Relaxed structures from a DFT study of K on Zr's site in HfZrO4 (P21)

They can include metastable forms and reference structures, such as a clean host or a free molecule. Learned potentials proposed many of the starting structures, and made any amorphous part.

A periodic cell (Hf16KO64Zr15, charge +1), relaxed in r2SCAN with forces of up to 0.43 eV/Å left:
96
Lattice="-0.0046 0 10.5321 10.0993 0 5.2652 -0.0023 10.1551 5.266" pbc="T T T"
K 1.466 2.568 2.75
O 0.199 6.414 3.886
O 0.067 1.172 4.027
O 5.27 1.271 3.992
O 0.046 3.954 4.207
O 2.782 0.834 4.332
O 7.908 0.739 4.54
O 2.832 5.881 4.531
Hf 1.119 0.049 5.425
Hf 3.881 2.401 5.351
Hf 1.154 5.144 5.44
Hf 6.296 0.009 5.485
O 2.176 3.322 5.818
O 7.129 3.161 5.948
O 2.273 8.592 6.043
O 9.895 1.26 6.462
O 4.865 6.27 6.459
O 4.888 1.191 6.564
O 4.883 3.746 6.827
O 2.238 9.803 6.929
O 2.256 0.84 7.04
O 7.234 0.703 7.206
O 7.19 5.718 7.179
O 2.199 5.879 7.178
Zr 1.143 2.59 7.723
Zr 6.281 7.518 7.748
Zr 6.265 2.501 7.839
Zr 1.159 7.661 7.804
Zr 8.96 0.052 8.079
Zr 3.843 5.095 8.116
Zr 8.964 5.068 8.085
Zr 4.044 10.038 8.174
O 2.888 3.247 8.533
O 7.922 3.275 8.618
O 7.943 8.311 8.591
O 2.967 8.221 8.659
O 5.141 1.205 9.145
O 0.117 1.327 9.092
O 0.155 6.369 9.145
O 5.229 6.313 9.158
O 0.223 3.821 9.325
O 0.237 8.857 9.325
O 5.284 8.873 9.357
O 5.21 3.757 9.495
O 2.7 0.756 9.774
O 7.769 0.803 9.804
O 7.88 5.864 9.831
O 2.805 5.807 9.868
Hf 3.813 2.424 10.252
Hf 8.942 2.553 10.364
Hf 3.863 7.576 10.395
Hf 8.903 7.598 10.37
Hf 0.943 0.08 10.572
Hf 6.197 0.004 10.715
Hf 1.042 5.165 10.708
Hf 6.28 5.035 10.762
O 2.049 3.3 11.052
O 7.254 8.385 11.232
O 7.32 3.258 11.284
O 2.241 8.431 11.28
O 4.773 1.27 11.791
O 9.88 1.309 11.797
O 4.859 6.359 11.757
O 9.94 6.397 11.759
O 3.28 3.54 11.903
O 9.901 8.882 11.894
O 9.941 3.855 12.002
O 4.874 8.863 11.957
O 5.349 4.055 12.361
O 7.308 5.922 12.424
O 7.155 0.682 12.457
O 2.103 5.807 12.457
Zr 1.157 7.645 12.986
Zr 6.292 7.655 12.998
Zr 6.293 2.496 13.109
Zr 8.869 0.014 13.3
Zr 8.904 5.115 13.346
Zr 3.903 5.211 13.269
Zr 3.819 10.085 13.32
O 7.964 8.371 13.889
O 7.869 3.361 13.989
O 2.865 8.31 13.959
O 5.291 6.354 14.413
O 0.15 8.915 14.554
O 5.253 8.87 14.604
O 4.768 3.801 14.754
O 7.872 5.833 15.133
Hf 4.01 7.551 15.612
Hf 8.879 7.642 15.634
Hf 8.943 2.602 15.711
Hf 6.203 4.971 15.993
O 7.239 8.373 16.512
O 9.879 6.461 17.034
O 9.717 3.958 17.061
O 4.876 8.805 17.212
O 9.921 8.953 17.168

A periodic cell (Hf32KO128Zr31, charge +1), relaxed in r2SCAN with forces of up to 0.21 eV/Å left:
192
Lattice="10.1016 -10.1551 -0.0009 -10.1016 -10.1551 0.0009 -10.097 0 -10.5312" pbc="T T T"
Hf -9.019 -15.11 -10.364
Hf -13.96 -10.239 -10.368
Hf -8.94 -10.129 -10.352
Hf -3.864 -10.147 -10.364
Hf -13.919 -5.005 -10.41
Hf -13.958 -15.264 -10.343
Hf -19.048 -10.173 -10.322
Hf -8.93 -5.073 -10.34
O -7.955 -1.973 -9.899
O -7.563 -16.872 -9.841
O -12.945 -11.971 -9.814
O -2.846 -11.974 -9.845
O -7.904 -11.934 -9.826
O -13.075 -6.853 -9.801
O -7.925 -6.901 -9.836
O -2.865 -6.921 -9.847
O -0.246 -8.952 -9.354
O -15.316 -8.94 -9.366
O -10.336 -16.377 -9.277
O -5.257 -13.964 -9.313
O -10.296 -13.86 -9.317
O -10.319 -8.86 -9.312
O -5.271 -8.901 -9.343
O -10.318 -3.817 -9.313
O -5.241 -3.845 -9.323
O -5.308 -16.62 -9.161
O -15.319 -11.483 -9.121
O -0.193 -11.451 -9.14
O -10.289 -11.377 -9.139
O -5.225 -11.429 -9.128
O -5.241 -6.372 -9.116
O -10.338 -6.349 -9.115
O -6.716 -16.839 -8.674
O -17.981 -9.809 -8.667
O -12.984 -14.551 -8.601
O -7.977 -14.517 -8.603
O -2.92 -14.516 -8.614
O -12.981 -9.463 -8.6
O -7.974 -9.461 -8.591
O -2.917 -9.49 -8.606
O -7.969 -4.431 -8.574
Zr -8.938 -12.645 -8.056
Zr -3.808 -12.622 -8.071
Zr -8.93 -7.595 -8.063
Zr -3.863 -7.639 -8.059
Zr -8.902 -2.53 -8.069
Zr -13.951 -12.741 -8.033
Zr -13.909 -7.746 -8.011
K -8.732 -17.762 -7.789
Zr -6.238 -10.152 -7.75
Zr -11.25 -15.282 -7.734
Zr -6.224 -14.896 -7.655
Zr -16.331 -10.229 -7.724
Zr -11.247 -10.141 -7.715
Zr -1.139 -10.103 -7.732
Zr -6.238 -5.093 -7.723
Zr -11.29 -5.042 -7.721
O -7.143 -12.094 -7.215
O -12.256 -11.951 -7.183
O -2.134 -11.977 -7.179
O -12.333 -6.875 -7.159
O -7.224 -6.925 -7.179
O -2.168 -6.926 -7.203
O -7.166 -1.91 -7.177
O -9.912 -13.927 -6.665
O -4.922 -8.878 -6.693
O -9.921 -3.815 -6.66
O -4.885 -3.826 -6.654
O -4.78 -13.893 -6.602
O -14.964 -8.877 -6.608
O -9.927 -8.861 -6.646
O -5.231 -16.479 -6.528
O 0.234 -11.455 -6.479
O -9.885 -11.399 -6.481
O -4.861 -11.393 -6.463
O 0.059 -8.987 -6.472
O -9.938 -6.34 -6.469
O -14.939 -11.445 -6.433
O -4.858 -6.354 -6.45
O 0.002 -6.218 -6.29
O -7.264 -14.46 -5.97
O -2.204 -14.508 -5.952
O -7.264 -9.455 -5.971
O -12.312 -9.39 -5.978
O -2.303 -9.371 -6.007
O 2.82 -9.318 -6.025
O -2.247 -4.274 -5.975
O -7.251 -4.365 -5.937
Hf -11.282 -12.694 -5.452
Hf -1.161 -12.688 -5.438
Hf -6.203 -12.64 -5.385
Hf -11.276 -7.604 -5.416
Hf -6.233 -7.627 -5.441
Hf -1.179 -7.639 -5.422
Hf -6.224 -2.562 -5.412
Hf -6.168 -17.872 -5.261
Hf -3.884 -15.25 -5.079
Hf -8.974 -15.2 -5.069
Hf -13.943 -10.19 -5.072
Hf -3.876 -10.155 -5.108
Hf -8.942 -10.137 -5.082
Hf 1.137 -10.122 -5.1
Hf -8.935 -5.08 -5.098
Hf -3.883 -5.066 -5.097
O 2.213 -6.851 -4.731
O -2.902 -17.056 -4.595
O -2.847 -11.964 -4.563
O -7.889 -11.928 -4.558
O 2.214 -11.936 -4.556
O -7.924 -6.889 -4.563
O -2.84 -6.839 -4.552
O -2.839 -1.799 -4.545
O -5.26 -13.986 -4.065
O -0.195 -13.947 -4.053
O -10.307 -8.864 -4.051
O -5.251 -8.901 -4.093
O -0.207 -8.86 -3.974
O 4.895 -8.924 -4
O -5.246 -3.817 -4.04
O -0.226 -3.792 -4.048
O -0.212 -16.491 -3.872
O -5.22 -11.457 -3.86
O -10.281 -11.412 -3.872
O -0.186 -11.4 -3.876
O -5.259 -6.357 -3.864
O -5.205 -16.533 -3.822
O 4.88 -11.434 -3.842
O -0.126 -6.332 -3.775
O -2.904 -14.556 -3.364
O -2.874 -9.427 -3.364
O 2.202 -9.39 -3.388
O -2.868 -19.598 -3.343
O -7.952 -14.525 -3.332
O 2.149 -14.529 -3.336
O -7.953 -9.446 -3.347
O -2.898 -4.38 -3.319
Zr -3.836 -7.594 -2.858
Zr -8.936 -12.683 -2.793
Zr -3.856 -12.71 -2.791
Zr 1.187 -12.668 -2.82
Zr -8.938 -7.599 -2.804
Zr 1.176 -7.612 -2.762
Zr -3.855 -2.533 -2.783
Zr -3.815 -17.774 -2.73
Zr -6.236 -15.231 -2.459
Zr -1.178 -15.214 -2.458
Zr -6.269 -10.223 -2.521
Zr -1.184 -10.119 -2.46
Zr -6.246 -5.069 -2.452
Zr -1.171 -5.07 -2.465
Zr 3.865 -10.16 -2.442
Zr -11.275 -10.137 -2.44
O 2.902 -6.921 -1.954
O -2.11 -17.042 -1.918
O -7.194 -12.041 -1.949
O -2.173 -11.965 -1.92
O 2.884 -11.974 -1.916
O -7.197 -6.941 -1.904
O -2.165 -6.903 -1.893
O -2.148 -1.834 -1.911
O -4.83 -8.956 -1.494
O -4.861 -13.985 -1.405
O 0.169 -13.928 -1.386
O -9.91 -8.865 -1.393
O 0.17 -8.851 -1.363
O 5.225 -8.89 -1.392
O -4.868 -3.812 -1.378
O 0.184 -3.803 -1.389
O -4.852 -16.514 -1.186
O 0.296 -16.478 -1.221
O -4.864 -11.455 -1.2
O -9.896 -11.419 -1.216
O 0.195 -11.394 -1.213
O 5.241 -11.428 -1.193
O -4.812 -6.356 -1.223
O 0.175 -6.339 -1.154
O -7.248 -9.448 -0.753
O -2.203 -14.473 -0.708
O 2.828 -14.456 -0.709
O -2.215 -9.41 -0.679
O 2.831 -9.409 -0.708
O 7.881 -9.407 -0.726
O 2.866 -4.408 -0.69
O -2.191 -4.321 -0.693
Hf -6.074 -7.806 -0.388
Hf -6.227 -12.748 -0.162
Hf -1.181 -12.655 -0.179
Hf 3.854 -12.679 -0.176
Hf 3.875 -7.615 -0.162
Hf -1.136 -2.513 -0.157
Hf -1.105 -17.753 -0.106
Hf -1.207 -7.597 -0.149

A periodic cell (Hf32KO128Zr31, charge +1), relaxed in r2SCAN with forces of up to 0.13 eV/Å left:
192
Lattice="10.1016 -10.1551 -0.0009 -10.1016 -10.1551 0.0009 -10.097 0 -10.5312" pbc="T T T"
Hf -19.23 -10.097 -10.499
Hf -9.035 -15.13 -10.387
Hf -13.947 -10.159 -10.35
Hf -8.918 -10.141 -10.366
Hf -3.863 -10.137 -10.358
Hf -8.9 -5.064 -10.35
Hf -13.928 -15.284 -10.346
Hf -13.913 -5.106 -10.317
O -8.019 -17.004 -10.032
O -2.9 -6.948 -9.855
O -12.938 -11.962 -9.842
O -7.887 -11.93 -9.839
O -2.852 -11.927 -9.846
O -12.873 -6.923 -9.826
O -7.876 -6.849 -9.822
O -7.806 -1.566 -9.74
O -0.195 -8.914 -9.354
O -10.443 -16.358 -9.3
O -10.307 -13.856 -9.322
O -5.239 -13.924 -9.339
O -15.371 -8.882 -9.279
O -10.285 -8.862 -9.331
O -5.262 -8.885 -9.332
O -10.218 -3.783 -9.319
O -5.189 -3.836 -9.348
O -6.813 -16.781 -9.177
O -0.193 -11.446 -9.167
O -15.281 -11.473 -9.134
O -10.266 -11.376 -9.144
O -5.224 -11.412 -9.127
O -5.23 -6.353 -9.098
O -10.255 -6.322 -9.105
O -17.956 -10.52 -8.854
O -4.724 -16.253 -8.745
O -2.77 -14.378 -8.661
O -12.969 -14.57 -8.604
O -7.985 -14.516 -8.634
O -12.979 -9.488 -8.615
O -2.901 -9.461 -8.605
O -7.938 -9.436 -8.622
O -7.887 -4.29 -8.622
Zr -13.888 -12.774 -8.055
Zr -8.92 -12.665 -8.07
Zr -3.823 -12.637 -8.07
Zr -8.902 -7.597 -8.056
Zr -13.898 -7.682 -7.987
Zr -3.871 -7.628 -8.042
Zr -8.928 -2.506 -7.992
K -8.643 -17.751 -7.803
Zr -6.18 -15.089 -7.822
Zr -11.227 -15.281 -7.728
Zr -6.236 -10.151 -7.743
Zr -11.239 -10.143 -7.735
Zr -1.161 -10.106 -7.731
Zr -6.223 -5.069 -7.725
Zr -11.271 -5.044 -7.732
Zr -16.142 -10.288 -7.629
O -12.234 -11.965 -7.194
O -7.189 -12.003 -7.2
O -2.128 -11.96 -7.178
O -7.209 -6.894 -7.178
O -2.174 -6.925 -7.191
O -12.302 -6.829 -7.13
O -7.104 -1.957 -7.145
O -4.805 -13.965 -6.68
O -9.909 -13.924 -6.669
O -9.918 -8.861 -6.67
O -4.908 -8.888 -6.668
O -9.909 -3.808 -6.665
O -4.865 -3.824 -6.661
O -14.915 -8.909 -6.554
O 0.242 -11.461 -6.479
O -9.887 -11.399 -6.475
O -4.861 -11.427 -6.458
O 0.07 -8.988 -6.506
O -9.905 -6.339 -6.465
O -5.296 -16.536 -6.357
O -14.897 -11.448 -6.446
O -4.856 -6.356 -6.435
O 0.034 -6.233 -6.318
O 2.791 -9.333 -6.216
O -7.269 -14.493 -6.041
O -2.212 -14.496 -5.956
O -12.284 -9.393 -5.984
O -7.268 -9.41 -5.97
O -2.293 -9.395 -5.984
O -2.236 -4.277 -5.973
O -7.245 -4.377 -5.936
Hf -6.226 -12.716 -5.45
Hf -11.261 -12.7 -5.449
Hf -1.187 -12.699 -5.441
Hf -11.259 -7.6 -5.423
Hf -6.223 -7.618 -5.425
Hf -1.178 -7.631 -5.428
Hf -6.218 -2.595 -5.387
Hf -6.205 -17.925 -5.215
Hf -3.917 -15.286 -5.117
Hf -8.945 -15.194 -5.109
Hf -13.895 -10.18 -5.051
Hf -8.924 -10.152 -5.093
Hf -3.901 -10.153 -5.103
Hf 1.13 -10.12 -5.111
Hf -8.928 -5.085 -5.092
Hf -3.856 -5.095 -5.083
O 2.197 -6.859 -4.726
O -2.898 -17.069 -4.589
O -2.852 -11.956 -4.574
O 2.225 -11.92 -4.565
O -7.922 -6.885 -4.575
O -7.877 -11.957 -4.55
O -2.847 -6.877 -4.537
O -2.809 -1.786 -4.54
O -5.256 -14.009 -4.091
O -0.191 -13.948 -4.066
O -10.291 -8.879 -4.078
O -5.268 -8.905 -4.06
O -0.197 -3.796 -4.057
O 4.92 -8.951 -3.983
O -0.197 -8.873 -3.994
O -5.23 -3.845 -4.04
O -0.214 -16.496 -3.884
O -5.247 -11.465 -3.851
O 4.893 -11.454 -3.856
O -10.259 -11.427 -3.865
O -0.172 -11.398 -3.895
O -5.218 -16.554 -3.773
O -5.221 -6.366 -3.823
O -0.134 -6.34 -3.794
O 2.287 -9.329 -3.5
O -2.914 -14.559 -3.38
O -2.858 -19.583 -3.342
O -7.929 -14.525 -3.349
O 2.165 -14.517 -3.344
O -7.954 -9.47 -3.332
O -2.906 -9.454 -3.339
O -2.876 -4.382 -3.327
Zr -8.911 -12.703 -2.805
Zr -3.834 -12.703 -2.838
Zr 1.19 -12.675 -2.825
Zr -8.926 -7.594 -2.828
Zr -3.848 -7.622 -2.793
Zr 1.181 -7.596 -2.79
Zr -3.862 -2.565 -2.776
Zr -3.826 -17.758 -2.726
Zr -6.233 -15.225 -2.461
Zr -1.187 -15.204 -2.477
Zr -11.308 -10.173 -2.486
Zr -6.254 -10.196 -2.49
Zr -1.18 -10.132 -2.472
Zr -1.162 -5.072 -2.458
Zr 3.886 -10.168 -2.446
Zr -6.237 -5.08 -2.434
O -2.142 -11.996 -1.959
O -7.175 -6.949 -1.995
O -2.143 -17.016 -1.903
O 2.885 -11.966 -1.93
O -2.152 -6.915 -1.918
O 2.887 -6.882 -1.937
O -2.156 -1.858 -1.916
O -7.225 -11.994 -1.839
O -4.851 -13.957 -1.411
O 0.164 -13.93 -1.41
O -9.969 -8.86 -1.445
O -4.889 -8.934 -1.401
O 0.215 -8.879 -1.412
O 5.237 -8.883 -1.388
O -4.855 -3.827 -1.383
O 0.207 -3.803 -1.395
O 0.253 -16.484 -1.264
O -4.869 -16.495 -1.169
O -9.928 -11.444 -1.219
O -4.81 -11.436 -1.214
O 0.205 -11.402 -1.222
O 5.245 -11.424 -1.199
O 0.214 -6.336 -1.174
O -4.867 -6.373 -1.102
O -2.199 -14.476 -0.714
O 2.823 -14.467 -0.713
O -7.341 -9.41 -0.704
O -2.187 -9.43 -0.704
O 2.838 -9.395 -0.743
O 7.897 -9.425 -0.723
O -2.155 -4.365 -0.681
O 2.863 -4.279 -0.687
Hf -6.244 -7.732 -0.289
Hf -6.066 -12.732 -0.207
Hf -1.173 -12.654 -0.187
Hf 3.872 -12.689 -0.182
Hf -1.138 -7.608 -0.171
Hf 3.883 -7.612 -0.154
Hf -1.14 -17.725 -0.125
Hf -1.196 -2.568 -0.14

A periodic cell (Hf32KO128Zr31, charge -3), relaxed in r2SCAN:
192
Lattice="10.1016 -10.1551 -0.0009 -10.1016 -10.1551 0.0009 -10.097 0 -10.5312" pbc="T T T"
Hf -13.948 -15.255 -10.355
Hf -8.921 -15.233 -10.353
Hf -8.921 -10.134 -10.36
Hf -3.866 -10.148 -10.359
Hf -13.968 -5.067 -10.352
Hf -8.907 -5.067 -10.353
Hf -19.054 -10.181 -10.34
Hf -13.989 -10.146 -10.344
O -7.755 -16.83 -9.989
O -2.902 -6.942 -9.865
O -7.963 -1.992 -9.927
O -12.944 -11.952 -9.832
O -2.853 -11.963 -9.849
O -7.883 -11.914 -9.839
O -12.921 -6.866 -9.818
O -7.893 -6.89 -9.84
O -5.211 -13.935 -9.365
O -0.308 -9.002 -9.413
O -10.455 -16.371 -9.327
O -10.27 -13.887 -9.318
O -15.368 -8.874 -9.304
O -10.295 -8.864 -9.318
O -5.26 -8.886 -9.338
O -10.292 -3.828 -9.331
O -5.228 -3.82 -9.336
O -5.158 -16.472 -9.124
O -0.209 -11.48 -9.135
O -15.333 -11.442 -9.137
O -10.276 -11.382 -9.132
O -5.229 -11.417 -9.121
O -10.258 -6.342 -9.125
O -5.234 -6.349 -9.127
O -12.982 -14.544 -8.607
O -7.916 -14.46 -8.623
O -2.873 -14.514 -8.601
O -18.053 -9.909 -8.622
O -13 -9.452 -8.603
O -2.919 -9.484 -8.598
O -7.945 -9.44 -8.606
O -7.941 -4.418 -8.588
Zr -13.952 -12.702 -8.064
Zr -8.916 -12.664 -8.071
Zr -3.859 -12.674 -8.069
Zr -8.905 -7.598 -8.06
Zr -3.854 -7.63 -8.068
Zr -8.89 -2.515 -8.086
K -8.855 -17.791 -8.016
Zr -13.963 -7.59 -8.037
Zr -11.234 -15.265 -7.746
Zr -6.232 -15.222 -7.721
Zr -16.344 -10.179 -7.708
Zr -11.282 -10.126 -7.729
Zr -6.234 -10.142 -7.736
Zr -1.148 -10.122 -7.733
Zr -11.263 -5.069 -7.742
Zr -6.218 -5.071 -7.73
O -12.255 -11.966 -7.197
O -7.205 -11.962 -7.181
O -2.149 -11.989 -7.189
O -12.195 -6.939 -7.209
O -7.188 -6.918 -7.197
O -2.164 -6.932 -7.21
O -7.142 -1.939 -7.199
O -6.935 -16.936 -7.085
O -9.905 -13.929 -6.68
O -4.856 -13.937 -6.66
O -9.904 -8.876 -6.667
O -4.901 -8.875 -6.671
O -9.897 -3.814 -6.681
O -4.857 -3.811 -6.67
O -14.94 -8.874 -6.634
O 0.233 -11.46 -6.483
O -14.939 -11.428 -6.457
O -9.91 -11.402 -6.466
O -4.854 -11.408 -6.463
O 0.058 -8.993 -6.481
O -9.88 -6.339 -6.472
O -4.841 -6.342 -6.465
O -4.654 -16.481 -6.45
O 0.023 -6.23 -6.309
O -2.168 -14.495 -5.965
O -12.289 -9.409 -5.958
O -7.256 -9.409 -5.959
O -2.296 -9.398 -5.986
O 2.853 -9.405 -5.969
O -2.222 -4.291 -5.98
O -7.261 -14.442 -5.949
O -7.221 -4.373 -5.947
Hf -11.273 -12.695 -5.451
Hf -1.158 -12.685 -5.453
Hf -6.185 -17.742 -5.445
Hf -6.224 -12.685 -5.435
Hf -11.256 -7.605 -5.438
Hf -6.217 -7.605 -5.437
Hf -1.17 -7.631 -5.423
Hf -6.216 -2.549 -5.43
Hf -8.93 -15.23 -5.09
Hf -3.846 -15.206 -5.086
Hf -8.927 -10.15 -5.093
Hf -3.894 -10.152 -5.091
Hf -13.977 -10.142 -5.097
Hf 1.146 -10.122 -5.104
Hf -8.921 -5.069 -5.106
Hf -3.859 -5.071 -5.103
O -2.85 -11.96 -4.572
O 2.205 -11.965 -4.58
O -7.903 -11.949 -4.565
O -7.904 -6.879 -4.589
O -2.849 -6.862 -4.552
O 2.203 -6.873 -4.562
O -2.839 -1.791 -4.565
O -2.803 -17.015 -4.538
O -5.237 -13.948 -4.061
O -0.183 -13.948 -4.077
O -10.286 -8.875 -4.07
O -5.253 -8.871 -4.057
O -5.23 -3.805 -4.065
O -0.194 -3.8 -4.067
O -0.221 -8.864 -3.981
O 4.88 -8.886 -4.039
O -5.204 -16.492 -3.866
O -0.168 -16.487 -3.885
O -10.282 -11.418 -3.864
O -0.183 -11.408 -3.872
O 4.876 -11.419 -3.863
O -5.223 -6.334 -3.876
O -5.24 -11.416 -3.848
O -0.157 -6.342 -3.785
O -2.877 -19.594 -3.357
O 2.164 -14.52 -3.357
O -7.938 -14.514 -3.321
O -2.871 -14.504 -3.331
O -7.944 -9.465 -3.339
O -2.901 -9.449 -3.332
O 2.156 -9.443 -3.348
O -2.88 -4.369 -3.34
Zr -3.839 -17.76 -2.789
Zr -8.916 -12.677 -2.799
Zr -3.861 -12.671 -2.795
Zr 1.194 -12.674 -2.809
Zr -8.901 -7.599 -2.8
Zr -3.869 -7.598 -2.798
Zr 1.194 -7.604 -2.782
Zr -3.856 -2.525 -2.801
Zr -6.221 -15.223 -2.476
Zr -1.16 -15.224 -2.47
Zr -11.281 -10.137 -2.458
Zr -1.183 -10.13 -2.451
Zr 3.873 -10.127 -2.477
Zr -6.231 -5.063 -2.469
Zr -1.172 -5.068 -2.459
Zr -6.238 -10.133 -2.443
O -7.142 -6.941 -2.009
O -2.14 -17.043 -1.912
O -7.196 -11.988 -1.932
O -2.154 -11.975 -1.924
O 2.895 -11.955 -1.942
O -2.155 -6.914 -1.914
O 2.915 -6.91 -1.929
O -2.15 -1.844 -1.926
O -4.857 -13.959 -1.409
O 0.168 -13.942 -1.418
O -9.926 -8.871 -1.422
O -4.848 -8.888 -1.396
O 0.19 -8.877 -1.372
O 5.232 -8.872 -1.402
O -4.853 -3.799 -1.416
O 0.199 -3.805 -1.401
O 0.26 -16.492 -1.275
O -4.844 -16.492 -1.21
O -9.915 -11.425 -1.212
O -4.851 -11.417 -1.194
O 0.203 -11.41 -1.201
O 5.247 -11.411 -1.205
O -4.836 -6.327 -1.204
O 0.203 -6.339 -1.172
O 2.834 -14.416 -0.762
O -2.195 -14.483 -0.696
O -7.269 -9.393 -0.688
O -2.2 -9.414 -0.683
O 2.849 -9.397 -0.708
O 7.863 -9.424 -0.746
O 2.888 -4.387 -0.699
O -2.183 -4.344 -0.692
Hf -1.131 -17.754 -0.151
Hf -6.216 -12.719 -0.175
Hf -1.164 -12.686 -0.168
Hf 3.875 -12.686 -0.182
Hf -6.215 -7.59 -0.169
Hf -1.168 -7.605 -0.156
Hf 3.892 -7.606 -0.172
Hf -1.165 -2.542 -0.16

A periodic cell (Hf32KO128Zr31, charge -1), relaxed in r2SCAN with forces of up to 0.20 eV/Å left:
192
Lattice="10.1016 -10.1551 -0.0009 -10.1016 -10.1551 0.0009 -10.097 0 -10.5312" pbc="T T T"
Hf -9.04 -15.136 -10.372
Hf -13.97 -10.175 -10.365
Hf -8.923 -10.152 -10.351
Hf -13.959 -15.259 -10.332
Hf -19.07 -10.172 -10.302
Hf -3.86 -10.142 -10.344
Hf -13.909 -5.113 -10.304
Hf -8.907 -5.076 -10.335
O -8.009 -17.003 -10.033
O -7.943 -1.963 -9.888
O -12.958 -11.969 -9.827
O -7.897 -11.949 -9.833
O -2.834 -11.924 -9.841
O -12.862 -6.905 -9.824
O -7.897 -6.901 -9.827
O -2.889 -6.934 -9.844
O -10.438 -16.362 -9.278
O -10.319 -13.865 -9.312
O -5.241 -13.934 -9.337
O -10.286 -8.874 -9.315
O -5.265 -8.889 -9.321
O -0.26 -8.95 -9.34
O -15.287 -8.842 -9.336
O -10.258 -3.814 -9.32
O -5.237 -3.818 -9.323
O -6.796 -16.785 -9.178
O -0.187 -11.455 -9.113
O -15.323 -11.434 -9.131
O -10.277 -11.389 -9.133
O -5.225 -11.42 -9.122
O -5.235 -6.354 -9.095
O -10.262 -6.343 -9.095
O -4.709 -16.254 -8.712
O -17.963 -9.784 -8.67
O -12.996 -14.547 -8.59
O -7.987 -14.524 -8.623
O -2.779 -14.382 -8.644
O -12.96 -9.496 -8.622
O -7.95 -9.461 -8.595
O -2.913 -9.472 -8.588
O -7.937 -4.42 -8.57
Zr -8.926 -12.675 -8.057
Zr -3.813 -12.638 -8.066
Zr -8.884 -2.528 -8.066
Zr -13.956 -12.716 -8.046
Zr -13.887 -7.705 -7.986
Zr -8.904 -7.604 -8.046
Zr -3.861 -7.632 -8.048
K -8.647 -17.706 -7.776
Zr -6.174 -15.093 -7.812
Zr -11.259 -15.272 -7.724
Zr -16.317 -10.196 -7.715
Zr -11.252 -10.153 -7.723
Zr -6.232 -10.155 -7.733
Zr -1.136 -10.094 -7.714
Zr -6.221 -5.082 -7.71
Zr -11.266 -5.043 -7.725
O -12.257 -11.971 -7.182
O -7.19 -12.015 -7.2
O -2.143 -11.951 -7.162
O -7.199 -6.925 -7.173
O -2.178 -6.923 -7.183
O -7.153 -1.895 -7.175
O -12.29 -6.841 -7.125
O -4.808 -13.957 -6.674
O -9.925 -13.925 -6.665
O -9.925 -8.87 -6.65
O -4.904 -8.888 -6.665
O -9.916 -3.813 -6.66
O -4.871 -3.817 -6.652
O -14.959 -8.872 -6.58
O 0.236 -11.454 -6.474
O -9.901 -11.408 -6.466
O -4.865 -11.426 -6.456
O 0.074 -8.968 -6.476
O -9.902 -6.347 -6.455
O -14.931 -11.437 -6.438
O -4.862 -6.354 -6.424
O -5.298 -16.496 -6.324
O 0.009 -6.213 -6.293
O -7.279 -14.498 -6.032
O -12.308 -9.393 -5.98
O -7.265 -9.428 -5.96
O -2.286 -9.388 -5.974
O 2.816 -9.333 -6.022
O -2.24 -4.29 -5.957
O -2.217 -14.502 -5.947
O -7.247 -4.356 -5.934
Hf -11.279 -12.702 -5.439
Hf -6.228 -12.718 -5.444
Hf -1.173 -12.695 -5.445
Hf -11.263 -7.605 -5.413
Hf -6.228 -7.629 -5.416
Hf -1.178 -7.623 -5.41
Hf -6.211 -2.558 -5.408
Hf -6.191 -17.907 -5.193
Hf -3.915 -15.287 -5.101
Hf -8.954 -15.19 -5.086
Hf -13.932 -10.193 -5.068
Hf -8.932 -10.158 -5.083
Hf -3.887 -10.166 -5.1
Hf 1.13 -10.127 -5.104
Hf -8.928 -5.08 -5.094
Hf -3.869 -5.083 -5.075
O 2.192 -6.861 -4.695
O -2.898 -17.078 -4.581
O -7.899 -11.972 -4.574
O -2.848 -11.967 -4.558
O 2.217 -11.942 -4.557
O -7.921 -6.887 -4.572
O -2.853 -6.869 -4.532
O -2.836 -1.806 -4.543
O -5.263 -14.015 -4.085
O -0.195 -13.955 -4.058
O -10.297 -8.879 -4.053
O -5.256 -8.91 -4.065
O 4.917 -8.956 -3.969
O -0.212 -8.873 -3.978
O -5.245 -3.83 -4.04
O -0.211 -3.796 -4.046
O -0.213 -16.497 -3.875
O -5.239 -11.475 -3.868
O -10.278 -11.42 -3.856
O -0.18 -11.411 -3.875
O 4.881 -11.452 -3.838
O -5.224 -6.362 -3.813
O -0.145 -6.342 -3.782
O -5.194 -16.564 -3.744
O -2.915 -14.566 -3.361
O 2.224 -9.386 -3.403
O -2.85 -19.615 -3.34
O -7.938 -14.536 -3.334
O 2.154 -14.533 -3.33
O -7.954 -9.475 -3.342
O -2.901 -9.454 -3.336
O -2.889 -4.383 -3.317
Zr -8.927 -12.691 -2.786
Zr -3.864 -12.714 -2.804
Zr 1.186 -12.681 -2.818
Zr -8.938 -7.612 -2.804
Zr -3.85 -7.622 -2.788
Zr 1.178 -7.604 -2.775
Zr -3.858 -2.557 -2.766
Zr -3.805 -17.793 -2.707
Zr -1.192 -15.216 -2.464
Zr -6.246 -10.209 -2.501
Zr -1.184 -10.14 -2.461
Zr -6.229 -15.238 -2.447
Zr -11.267 -10.154 -2.424
Zr 3.871 -10.172 -2.433
Zr -6.245 -5.085 -2.427
Zr -1.172 -5.071 -2.446
O -7.178 -6.968 -1.996
O -2.122 -17.041 -1.903
O -7.189 -12.045 -1.945
O -2.165 -11.994 -1.937
O 2.885 -11.984 -1.92
O -2.155 -6.915 -1.909
O 2.903 -6.93 -1.94
O -2.147 -1.852 -1.908
O -4.86 -13.982 -1.405
O 0.155 -13.935 -1.399
O -9.914 -8.87 -1.381
O -4.873 -8.933 -1.428
O 0.212 -8.887 -1.391
O 5.23 -8.899 -1.375
O -4.864 -3.833 -1.383
O 0.206 -3.813 -1.391
O -4.853 -16.515 -1.155
O 0.255 -16.485 -1.247
O -9.907 -11.433 -1.19
O -4.851 -11.445 -1.204
O 0.194 -11.412 -1.207
O 5.247 -11.435 -1.186
O 0.211 -6.345 -1.167
O -4.879 -6.382 -1.08
O -2.209 -14.484 -0.7
O 2.816 -14.475 -0.705
O -7.274 -9.486 -0.744
O -2.191 -9.43 -0.7
O 2.849 -9.425 -0.701
O 7.875 -9.402 -0.723
O -2.166 -4.351 -0.682
O 2.882 -4.397 -0.682
Hf -6.253 -7.766 -0.283
Hf -6.221 -12.726 -0.166
Hf -1.194 -12.664 -0.174
Hf 3.87 -12.699 -0.173
Hf -1.137 -7.619 -0.158
Hf 3.884 -7.62 -0.15
Hf -1.115 -17.753 -0.098
Hf -1.161 -2.552 -0.14
